DFT results

low quartz (SiO$_2$), C–Cu complex (C$_\text{O}$–Cu$_\text{i}$), charge +1, spin 1, about C1 symmetry, nucleus: Cu with 1 C at 1.90 Å and 3 O at 2.05 to 2.11 Å, part of the defect, 1.9 Å from the atom with the most spin | DD-PBE0 on HSE06 geometries (remark: the ground state is unsure) | Voronoi spin population of the atom 0.613 electrons
neutral Si–O bond hydrolysis in SiF$_3$–OSiH$_3$ (SiO$_2$ cluster model) in water, model with 3 extra explicit waters, reacting associatively in pure water | ωB97M-V/C-PCM//B3LYP-D4 (remark: this method missed its lab check) | activation free energy at 25 °C (largest rise from the reactants or any earlier minimum) 34.5 kJ mol⁻¹ | per-bond log10 TST rate (rate in s⁻¹) in water alone at T = 25 °C 6.7
diamond cubic Si (space group Fd-3m), interstitial Fe next to interstitial H, charge +2, spin 3/2, about Cs symmetry, nucleus: Si with 4 Si at 2.34 to 2.36 Å, 4.79 Å from the atom with the most spin, mean of 2 alike | r2SCAN on HSE06 geometries (remark: the isotropic part lacks core polarization) | ²⁹Si isotropic hyperfine coupling constant -2.12 MHz | anisotropic ²⁹Si hyperfine constant b (A∥ = a + 2b) -1.18 MHz
an intermediate of the gas-phase abstraction MoO2I2 + SiCl3 → MoO2I + SiCl3I, doublet, with both the old and the new bonds | ωB97M-V//ωB97X-D3(BJ) (remark: not checked against measurements) | H(298 K) − ΣH(free reactants, 298 K) -99.2 kJ mol⁻¹
amorphous MgSiO$_3$ network, one H2 molecule, transition state at the bottleneck of one cell, in a ring of 2 Mg, 3 Si and 5 O atoms, centered 1.98 Å from the nearest atom of the unperturbed glass, shortest contact H–O 1.96 Å | r2SCAN+rVV10 (remark: a learned potential made the glass; bonds of the glass change) | sum of the net Bader charges of the molecule's atoms -0.04 e | molecular bond length 0.747 Å | maximum displacement magnitude among the glass matrix atoms 0.65 Å | strain energy stored in the glass 0.41 eV
ion-pair production in the gas phase (e + MoBr$_2$(CO)$_4$ → CO⁺ + MoBr$_2$(CO)$_3$⁻ + e) | B2GP-PLYP-D3(BJ)//ωB97X-D3(BJ) (remark: not checked against measurements) | 0 K thermochemical threshold energy 11.67 eV
GaN in the P63mc structure containing 6.1×10²⁰ germanium impurities per cubic centimeter on 1.39% of the nitrogen lattice positions, neutral dopants arranged periodically, fixed undoped r2SCAN cell, without spin-orbit interaction | DFT (r2SCAN) (remark: not checked against measurements) | change in energy with doping of the lowest level split from the top of the valence band, for majority spin -0.067 eV | weight of the valence band maximum (VBM) state in its lowest split level, majority spin 76 % | doping-induced shift of the second-lowest level of the split valence band edge (majority spin) 0.740 eV | host VBM character of the second-lowest VBM-derived majority-spin level 15 %
isolated neutral Co–Ir diatomic system, lowest electronic state found, relative to the separated-atom limit | scalar-relativistic MP2 (remark: not checked against measurements; lacks spin-orbit coupling, which matters here) | pair interaction energy at an interatomic distance of 1 Å 139.6 eV | pair interaction energy at an interatomic distance of 1.1 Å 82.02 eV | pair interaction energy at an interatomic distance of 1.2 Å 47.28 eV | pair interaction energy at an interatomic distance of 2 Å -1.335 eV